Simulation summary

At the GGA-PBEsol level, Cu12AlZnBi2 [P-6m2] (-1.6% uniaxial strain along [11-20]) shows a density of states within about 0.4 eV of the Fermi level of 0.316 states/eV per atom, an energy relative to the unstrained cell of 0.682 meV/atom and a uniaxial stress, positive in tension of -1.165 GPa.
According to GGA-PBE, 4H-BaRuO3 [P63/mmc] (+3% biaxial strain in the (0001) plane) (remark: doubtful) has a density of states within about 0.4 eV of the Fermi level of 0.628 states/eV per atom.
At the GGA-PBEsol level, tantalum vanadium nitride (TaVN2) [P-6] ([1-100], [11-20] shear strain component = +3.6%) shows a density of states within about 0.4 eV of the Fermi level of 0.235 states/eV per atom, an energy relative to the unstrained cell of 6.322 meV/atom and a shear stress of 5.452 GPa.
At the GGA-PBE level, hafnium tantalum niobium carbide (HfTaNbC3) [P-3m1] (P-3m1 ordering, 0% unlike pairs) shows a density of states within about 0.4 eV of the Fermi level of 0.277 states/eV per atom and an energy relative to the P3m1 order of 17.70 meV/atom.
At the GGA-PBE level, zirconium titanium germanide (ZrTiGe2) [Pmma] shows a density of states within about 0.4 eV of the Fermi level of 0.564 states/eV per atom.
At the GGA-PBE level, hafnium zirconium molybdenum nitride (HfZrMo2N4) [P-6m2] (ε_biax = +2% in the (0001) plane, all other strains zero) (remark: doubtful: the average over energy may be far from the value at the Fermi level itself, and can even change the other way) shows a density of states within about 0.4 eV of the Fermi level of 0.316 states/eV per atom.
At the GGA-PBE level, tungsten molybdenum nitride (WMo2N3) [P-3m1] (+1% [0001] uniaxial strain) shows a density of states within about 0.4 eV of the Fermi level of 0.486 states/eV per atom.
According to GGA-PBEsol, silver sulfide (AgS) [C2/c] has a density of states within about 0.4 eV of the Fermi level of 0.377 states/eV per atom.
According to r²SCAN, VWO5 [Pmn21] (-1.2% biaxial strain in the (001) plane) has a density of states within about 0.4 eV of the Fermi level of 0.128 states/eV per atom, a spin polarisation near the Fermi level of 76.79 %, a largest spin moment on one atom of 0.913 μB, an energy relative to the unstrained cell of 3.359 meV/atom and a mean in-plane stress, positive in tension of -3.173 GPa.
At the GGA-PBE level, platinum arsenide (PtAs) [P6_3/mmc] shows a density of states within about 0.4 eV of the Fermi level of 0.495 states/eV per atom.
At the GGA-PBE level, Ni2Si [Pnma] (+3% uniaxial strain along [100]) shows a density of states within about 0.4 eV of the Fermi level of 0.395 states/eV per atom.
According to GGA-PBE, antiperovskite Mn3GaC [Pm-3m] (no spin) has a density of states within about 0.4 eV of the Fermi level of 1.518 states/eV per atom.